GGA-PBE run on SnSe, 2D slab, -2% equibiaxial in-plane strain finished: ionization energy = 4.11 eV
LAK run on HgZnBr₄, 2D slab finished: ionization energy = 7.15 eV
GGA-PBE run on MnPS₃, 2D slab, +0.75% equibiaxial in-plane strain finished: ionization energy = 5.34 eV
PBE+D3(BJ) run on BiInTe₃, 2D slab (remark: doubtful) finished: ionization energy = 5.14 eV
GGA-PBE run on ScSbSeTe₂, 2D slab finished: ionization energy = 5.22 eV
GGA-PBEsol run on Sn₄S₃Se, 2D slab, +1.5% equibiaxial in-plane strain (remark: doubtful) finished: ionization energy = 4.39 eV
RPBE+D3 run on BiSbSeTe2, sheet, +1.6% uniaxial strain in its plane, at right angles to a shortest lattice vector (remark: doubtful) finished: ionization energy = 5.19 eV
MS2 run on TiMo₃S₆Se₂, 2D slab (remark: doubtful) finished: ionization energy = 5.93 eV
r²SCAN run on ZnTeMoO₆, 2D slab finished: ionization energy = 8.14 eV
PBE0@PBE run on Ge₂SeTe, 2D slab, in-plane uniaxial ε = +1%, ⊥ shortest lattice translation finished: ionization energy = 4.71 eV
GGA-PBE run on InGaSSe, sheet, +2% uniaxial strain along a shortest lattice vector (remark: doubtful) finished: ionization energy = 5.95 eV
HSE06@PBE run on GeS, 2D slab, -1.5% equibiaxial in-plane strain finished: ionization energy = 5.25 eV